Computed values

- Li₄Cd₂SiGeO₈ (space group #5): LDA (remark: doubtful) hole conductivity effective mass (directional harmonic mean) 2.910 mₑ